| Compound | Symmetry | Theory | Remark | Result |
|---|---|---|---|---|
| Hf3 In3 Zr2 | Immm | MACE-MPA-0 (machine-learned potential) | without LO-TO splitting | highest-frequency Γ mode without LO–TO splitting 157 1/cm |
| O2 Te1 | C2 | rev-vdW-DF2 | - | avg. NN distance at the Te site (2 neighbors) 1.937 Å |
| C1 S2 | P42/mnm | HSE06+D3 | doubtful | orientationally averaged effective hole mass (harmonic average) 1.124 m_0 |
| Gd2 In1 Li2 | P4/mbm | HSE12s | - | magnetization M 3.30 μB per atom |